DFT results

1. CePtIn (space group No. 189): r2SCAN meta-GGA Ce 5d orbital occupancy per atom 2.2, occupied Ce 5d band center relative to the Fermi level -2.56 eV, Ce 4f orbital occupancy per atom 1.2, occupied Ce 4f band center relative to the Fermi level -0.25 eV, Pt 5d orbital occupancy per atom 8.9, occupied Pt 5d band center relative to the Fermi level -3.39 eV
2. FePd₄Ag (space group No. 47): r2SCAN meta-GGA Fe 3d orbital occupancy per atom 6.4, occupied Fe 3d band center relative to the Fermi level -3.81 eV, Pd 4d orbital occupancy per atom 9.4, occupied Pd 4d band center relative to the Fermi level -2.57 eV, Ag 4d orbital occupancy per atom 9.8, occupied Ag 4d band center relative to the Fermi level -4.39 eV
3. Pd₃PtAu (space group No. 14): r2SCAN meta-GGA Pd 4d orbital occupancy per atom 9.3, occupied Pd 4d band center relative to the Fermi level -2.45 eV, Pt 5d orbital occupancy per atom 9.0, occupied Pt 5d band center relative to the Fermi level -2.91 eV, Au 5d orbital occupancy per atom 9.7, occupied Au 5d band center relative to the Fermi level -4.09 eV
4. MnFeO₃ (space group No. 73): r2SCAN+U Mn 3d orbital occupancy per atom 4.9, centre of gravity of the occupied Mn 3d states with respect to the top of the valence band -3.56 eV, Fe 3d orbital occupancy per atom 5.6, centre of gravity of the occupied Fe 3d states with respect to the top of the valence band -6.21 eV, O 2p orbital occupancy per atom 5.1, centre of gravity of the occupied O 2p states with respect to the top of the valence band -3.51 eV
5. EuCmV₂O₈ (space group No. 119): r2SCAN meta-GGA Cm 5f PDOS per atom integrated over occupied states 7.1, center of gravity of occupied Cm 5f states relative to the valence band edge E_v -0.44 eV, V 3d orbital occupancy per atom 2.9, centre of gravity of the occupied V 3d states with respect to the top of the valence band -3.61 eV, O 2p orbital occupancy per atom 4.8, centre of gravity of the occupied O 2p states with respect to the top of the valence band -2.58 eV
6. LaMnNiSi₂ (space group No. 119): r2SCAN meta-GGA La 5d orbital occupancy per atom 2.4, occupied La 5d band center relative to the Fermi level -2.77 eV, La 4f orbital occupancy per atom 0.2, occupied La 4f band center relative to the Fermi level -2.02 eV, Mn 3d orbital occupancy per atom 5.6, occupied Mn 3d band center relative to the Fermi level -3.07 eV
7. SnGe₂O₆ (space group No. 15): r2SCAN meta-GGA Ge 4p orbital occupancy per atom 1.0, centre of gravity of the occupied Ge 4p states with respect to the top of the valence band -3.92 eV, O 2p orbital occupancy per atom 5.0, centre of gravity of the occupied O 2p states with respect to the top of the valence band -2.19 eV
8. orthorhombic DyPdAl: r2SCAN meta-GGA Dy 5d orbital occupancy per atom 2.1, occupied Dy 5d band center relative to the Fermi level -2.57 eV, Pd 4d orbital occupancy per atom 9.2, occupied Pd 4d band center relative to the Fermi level -3.95 eV, Al 3p orbital occupancy per atom 2.3, occupied Al 3p band center relative to the Fermi level -2.77 eV